* NbV7B8 in C2, +2% biaxial strain in the (001) plane: v2-sregTM theoretical band gap 0.00 eV